First-principles data

Crystal  Symmetry  Case  Theory  Remark  Result
(10-10) NiCu2Al3 surface  P-3m1  3.6 Å thick  optB86b-vdW  -  E_vac − E_F 4.26 eV
(110) ordered W0.5Mo0.5Si2 surface  P4/mmm  9.0 Å thick  optB88-vdW  -  density of electronic states g(E) within roughly 0.2 eV on either side of the Fermi level 0.454 states/eV per atom
beta-Si3N4  P63/m  Al substituting for Si, sublattice concentration 1/12  LDA  doubtful: the moment doesn't fit the electron count, so bands are partly filled on this k-mesh  net spin magnetic moment per cell 0.852 μB; max. atomic spin moment m_s 0.214 μB
Pt6Se5STe6  P31m  -  r2SCAN  doubtful: it includes the strain energy of another functional's geometry  E_form -0.39 eV atom⁻¹